Te2As2S [R-3m] by PBEsol → CBM effective mass 0.09 m_0
MgSiF6 [R-3] by r2SCAN+D4+SOC → CBM effective mass 0.56 m_0
PtSiS3 [C2/m] by rVV10 → CBM effective mass 0.50 m_0
RbNaIn2Br4 [P2/m] by EV93 → CBM effective mass 0.47 m_0